clean W(110) surface, reaction Mo(C6H6)2 → C12H11Mo* + H* (by C-H scission) at a full inhibitor layer of butanethiol (bound by BuSH → C4H9S* + ½ H2; 6.1 per nm²), less one molecule per cell,, slab cell with a surface area of 1.48 nm² by optB88-vdW//r²SCAN+rVV10 (remark: not checked against measurements; a structure isn't fully relaxed; the inhibitors move aside, over an unknown barrier; the reference layer relaxed to a lower form) -> reaction energy (from the separated reactants to the adsorbed products) 1.04 eV
bare TiN(100), reaction [C4H10O3P]* + Mo(CO)6 → [C4H10O3P]Mo(CO)5* + CO at a full inhibitor layer of butylphosphonic acid (bound by BuPO3H2 → PC4H10O3* + ½ H2; 5.6 per nm²), 1.78 nm² cell, gas at 10 Pa by transition-state theory on optB88-vdW//r²SCAN+rVV10 (remark: not checked against measurements; from a constrained structure, not a true saddle; the final products' energy is unknown; with estimated vibrations) -> log10 of the net rate per site in s⁻¹, ignoring competing reactions (150 °C) -86.9, log10 of the net rate per site in s⁻¹, ignoring competing reactions (250 °C) -70.7, log10 of the net rate per site in s⁻¹, ignoring competing reactions (350 °C) -59.6
amorphous HfO2 with 6.7 OH/nm², HfCl4 adsorbed on a full inhibitor layer of butyltrihydroxysilane (bound by Si(nBu)(OH)3 + OH* → SiC4H11O3* + H2O; 4.2 per nm²), less one molecule per cell,, slab cell with a surface area of 1.19 nm² by HSE06-D3(BJ)//r²SCAN+rVV10 (remark: not checked against measurements; one patch of a glass that a learned potential made; the reference layer relaxed to a lower form) -> molecular adsorption energy (negative if bound) -1.69 eV
bare Cu(111), reaction C2H2N3* + H2 → triazole + H* at a full inhibitor layer of 1,2,4-triazole (bound by triazole → C2H2N3* + ½ H2; 5.4 per nm²), 1.48 nm² cell, gas at 10 Pa by transition-state theory on optB88-vdW//r²SCAN+rVV10 (remark: r2SCAN+rVV10 missed its lab check on layers' densities and losses; with estimated vibrations) -> Arrhenius activation energy of desorption of the gaseous product (250 °C) 0.49 eV, log10 of the rate constant of desorption of the gaseous product in s⁻¹ (250 °C) 12.5
β-Si3N4(0001) with 6.0 OH and 6.0 NH per nm², carrying the product of O-H* + Ru(dmpd)2 → O-Ru(dmpd)* + Hdmpd, reaction Ru(dmpd)* + H2 → RuH* + Hdmpd, 1.50 nm² cell, gas at 10 Pa by transition-state theory on r²SCAN+rVV10 (remark: not checked against measurements; the precursor's own reaction is doubtful; the slab has a lower form) -> Arrhenius activation energy of desorption of the gaseous product (250 °C) 2.80 eV, log10 of the prefactor of desorption of the gaseous product in s⁻¹ (250 °C) 20.8, log10 of the rate constant of desorption of the gaseous product in s⁻¹ (250 °C) -6.1
bare Ir(111), reaction [C4H9S]* + HfCl4 → Cl* + [C4H9S]HfCl3 at a full inhibitor layer of butanethiol (bound by BuSH → C4H9S* + ½ H2; 5.7 per nm²), less one molecule per cell,, 1.59 nm² cell, gas at 10 Pa by transition-state theory on optB88-vdW//r²SCAN+rVV10 (remark: not checked against measurements; from a constrained structure, not a true saddle; the separated products may be too high; the top may be a constrained point on the way into the layer; with estimated vibrations) -> log10 of the net rate per site in s⁻¹, ignoring competing reactions (150 °C) -10.2, log10 of the net rate per site in s⁻¹, ignoring competing reactions (250 °C) -8.3, log10 of the net rate per site in s⁻¹, ignoring competing reactions (350 °C) -6.9
amorphous SiO2 with 4.1 OH/nm², reaction AlH3(NMe3) → AlH3* + NMe3 (AlH3(NMe3) = trihydrido(trimethylamine)aluminium) at a full inhibitor layer of (dimethylamino)trimethylsilane (bound by SiMe3(NMe2) + H* → SiC3H9* + C2H7N; 2.8 per nm²), less one molecule per cell,, slab cell with a surface area of 1.45 nm² by HSE06-D3(BJ)//r²SCAN+rVV10 (remark: not checked against measurements; one patch of a glass that a learned potential made; the slab has a lower form) -> reaction energy (from the separated reactants to the separated products) 0.46 eV
clean tetragonal W2N(001) with a β-Mo2N-type structure, reaction MoCl5 → MoCl3* + Cl* + Cl* (in which further bonds part too), slab cell with a surface area of 1.46 nm² by r²SCAN+rVV10 (remark: the slab has a lower form) -> Bader charge of the reacting W atom at the transition state 1.13 e, Bader charge of the reacting Mo atom at the transition state 1.19 e, Bader charge of the reacting Cl atom at the transition state -0.61 e
amorphous Al2O3 with 7.2 OH/nm², bis(acetylacetonato)dioxomolybdenum adsorbed on a full inhibitor layer of acetylacetone (enol) (bound by Hacac + OH* → C5H7O2* + H2O; 3.6 per nm²), slab cell with a surface area of 1.11 nm² by transition-state theory on HSE06-D3(BJ)//r²SCAN+rVV10 (remark: not checked against measurements; crowded by its periodic images; one patch of a glass that a learned potential made; the slab has a lower form; with estimated vibrations) -> Arrhenius activation energy of molecular desorption (250 °C) 0.74 eV, log10 of the rate constant of molecular desorption in s⁻¹ (150 °C) 9.8, log10 of the rate constant of molecular desorption in s⁻¹ (250 °C) 11.5, log10 of the rate constant of molecular desorption in s⁻¹ (350 °C) 12.6
amorphous MoO3 with 4.1 OH per nm² (a model of molybdenum's native oxide), carrying the product of O-H* + Mo(NtBu)2(NMe2)2 → O-Mo(NtBu)2(NMe2)* + HNMe2, reaction Mo(NtBu)2(NMe2)* + H2 → MoH(NtBu)(NHtBu)(NMe2)*, 1.46 nm² surface unit cell, gas-phase pressure of 10 Pa by transition-state theory on optB88-vdW//r²SCAN+rVV10 (remark: not checked against measurements; from a constrained structure, not a true saddle; one patch of a glass that a learned potential made; with estimated vibrations) -> log10 of the rate constant of the reaction from the adsorbed state in s⁻¹ (250 °C) -0.4
clean Ru(0001) surface, HfCl4 adsorbed on a full inhibitor layer of acetone (bound by acetone → C3H5O* + ½ H2; 4.4 per nm²), slab cell with a surface area of 1.57 nm² by optB88-vdW//r²SCAN+rVV10 (remark: not checked against measurements; it binds more strongly between the inhibitors; the inhibitors move aside, over an unknown barrier) -> molecular adsorption energy (negative if bound) -0.81 eV
clean Pt(111) surface, reaction C5H7O2* + H2O → Hacac + OH* at a full inhibitor layer of acetylacetone (enol) (bound by Hacac → C5H7O2* + ½ H2; 2.4 per nm²), 1.67 nm² surface unit cell, gas-phase pressure of 10 Pa by transition-state theory on optB88-vdW//r²SCAN+rVV10 (remark: r2SCAN+rVV10 missed its lab check on layers' densities and losses; other bonds change too) -> Arrhenius activation energy of desorption of the gaseous product (250 °C) 0.82 eV, log10 of the rate constant of desorption of the gaseous product in s⁻¹ (250 °C) 10.4
Si(110), with one H on each top Si atom, reaction Si3H8 → SiH2(SiH3)* + SiH3* (opening one of the surface's Si-Si bonds), 1.25 nm² cell, gas at 10 Pa by transition-state theory on r²SCAN+rVV10 (remark: this method missed its lab check on sticking probabilities; with estimated vibrations) -> log10 of the net rate per site in s⁻¹, ignoring competing reactions (150 °C) -33.6, log10 of the net rate per site in s⁻¹, ignoring competing reactions (250 °C) -27.3, log10 of the net rate per site in s⁻¹, ignoring competing reactions (350 °C) -23.0, log10 of the net rate per site in s⁻¹, ignoring competing reactions (450 °C) -19.9
uncovered cubic TaN(100) in a distorted form, reaction Hf(OiPr)4 → C12H27HfO4* + H* (by C-H scission, with the H going to the surface's N; Hf(OiPr)4 = tetraisopropoxohafnium), 1.54 nm² surface unit cell, gas-phase pressure of 10 Pa by transition-state theory on rev-vdW-DF2//r²SCAN+rVV10 (remark: this method missed its lab check on sticking probabilities; a structure isn't fully relaxed; its electronic state is in doubt; the ideal slab's distortion is peculiar to this cell; with estimated vibrations) -> log10 of the rate constant of the reaction from the adsorbed state in s⁻¹ (250 °C) 0.3
clean Mo(110) surface, reaction [C12H28NSi]* + MoO2Cl2 → Cl* + [C12H28NSi]MoO2Cl* at a full inhibitor layer of (dimethylamino)dimethyl(octyl)silane (bound by SiMe2(nOct)(NMe2) → SiC12H28N* + ½ H2; 2.6 per nm²), 1.54 nm² surface unit cell, gas-phase pressure of 10 Pa by transition-state theory on r²SCAN+rVV10 (remark: not checked against measurements; from a constrained structure, not a true saddle; the adsorbed precursor is ionized, so this holds only at about one per cell; the top may be a constrained point on the way into the layer; with estimated vibrations) -> log10 of the prefactor of the reaction from the adsorbed state in s⁻¹ (400 °C) 11.5, log10 of the rate constant of the reaction from the adsorbed state in s⁻¹ (400 °C) -0.4
hexagonal La2O3(0001) surface with a hydroxyl density of 10.0 OH/nm², tetrakis(dimethylamido)hafnium adsorbed on a full inhibitor layer of aniline (bound by aniline + OH* → C6H6N* + H2O; 3.3 per nm²), slab cell with a surface area of 1.20 nm² by optB88-vdW//r²SCAN+rVV10 (remark: not checked against measurements; the slab has a lower form; the surface has many forms, and lower ones may exist) -> molecular adsorption energy (negative if bound) -1.02 eV